With r2SCAN meta-GGA, we obtain for P on O's site in monoclinic HfO2 in P21/c (charge +1, at a 3-fold site of O, C1 symmetry, atom: the defect's P, with 1 O and 3 Hf as neighbours) an Einstein wavenumber ν̃_E in the stiffest direction with the remaining atoms held fixed of 485 cm^-1, an Einstein-oscillator wavenumber ν̃_E for one atom vibrating along its second-stiffest axis in an otherwise rigid lattice of 355 cm^-1 and a single-atom vibrational frequency in the softest direction with all other atoms frozen of 299 cm^-1.

With r2SCAN meta-GGA, we obtain for the carbon-chlorine pair (C_Si–Cl_i) in diamond cubic silicon (charge +1, C1 symmetry, atom: the defect's Cl, with 2 Si as neighbours) an Einstein wavenumber ν̃_E in the stiffest direction with the remaining atoms held fixed of 404 cm^-1, an Einstein-oscillator wavenumber ν̃_E for one atom vibrating along its second-stiffest axis in an otherwise rigid lattice of 220 cm^-1 and a single-atom vibrational frequency in the softest direction with all other atoms frozen of 87 cm^-1.